Computed values

compound & system & functional & remark & result \\
\hline
bare TiN(100) & reaction Ru(EtCp)2 → C14H17Ru* + H* (by C-H scission, on the surface's metal atoms; Ru(EtCp)2 = bis(ethylcyclopentadienyl)ruthenium) at a full inhibitor layer of p-toluidine (bound by toluidine → C7H8N* + ½ H2; 5.6 per nm²), 1.78 nm² cell & rev-vdW-DF2//r2SCAN+rVV10 & not checked against measurements; a surface atom is drawn up, over an unknown barrier; from a constrained structure, not a true saddle; its electronic state is in doubt & transition-state energy (relative to the separated reactants) 6.79 eV; activation barrier (from the adsorbed state) 7.31 eV; shift of the transition-state energy by the inhibitor (inhibited less uninhibited surface, each at its best site) 6.31 eV \\
Ru(0001) (clean surface) & reaction TiBr4 → TiBr4* (between the inhibitors) at a full inhibitor layer of butanethiol (bound by BuSH → C4H9S* + ½ H2; 5.7 per nm²), less one molecule per cell,, cell footprint 1.57 nm², gas pressure set to 10 Pa & transition-state theory on r2SCAN+rVV10 & not checked against measurements; from a constrained structure, not a true saddle; the adsorbed precursor is ionized, so this holds only at about one per cell; the inhibitors move aside, over an unknown barrier; the product can fall back, so it assumes a further step that takes 1 s; the top may be a constrained point on the way into the layer; with estimated vibrations & log10 of the net rate per site in s⁻¹, ignoring competing reactions (250 °C) -3.1; log10 of the net rate per site in s⁻¹, ignoring competing reactions (400 °C) -2.6; log10 of the net rate per site in s⁻¹, ignoring competing reactions (550 °C) -2.9 \\
a-HfO$_{2}$ slab with 6.7 surface OH per nm² & bis(cyclopentadienyl)cobalt adsorbed, slab cell with a surface area of 1.19 nm² & HSE06-D3(BJ)//r2SCAN+rVV10 & not checked against measurements; one patch of a glass that a learned potential made & molecular adsorption energy (negative if bound) -1.27 eV \\
W(110) (clean surface) & Mo(C6H6)2 adsorbed on a full inhibitor layer of butanethiol (bound by BuSH → C4H9S* + ½ H2; 6.1 per nm²), slab cell with a surface area of 1.48 nm² & r2SCAN+rVV10 & - & shortest distance from the molecule's H to an inhibitor's H 2.27 Å; height of the precursor's Mo above the undisturbed layer's top heavy atom 3.6 Å; net Bader charge of the adsorbed molecule 0.01 e \\
a-SiO$_{2}$ slab with 4.1 surface OH per nm² & bis(N,N'-diisopropylacetamidinato)manganese adsorbed on a full inhibitor layer of (dimethylamino)trimethylsilane (bound by SiMe3(NMe2) + H* → SiC3H9* + C2H7N; 2.8 per nm²), slab cell with a surface area of 1.45 nm² & rev-vdW-DF2//r2SCAN+rVV10 & not checked against measurements; one patch of a glass that a learned potential made; the slab has a lower form & molecular adsorption energy (negative if bound) -0.76 eV \\
bare Cu(100) & reaction Hf(NMe2)4 → Hf(NMe2)3* + NMe2* (Hf(NMe2)4 = tetrakis(dimethylamido)hafnium) at a full inhibitor layer of aniline (bound by aniline → C6H6N* + ½ H2; 3.9 per nm²), less one molecule per cell,, 1.01 nm² cell & rev-vdW-DF2//r2SCAN+rVV10 & not checked against measurements & transition-state energy (relative to the separated reactants) 0.61 eV; activation barrier (from the adsorbed state) 1.54 eV; reaction energy (from the separated reactants to the adsorbed products) 0.18 eV \\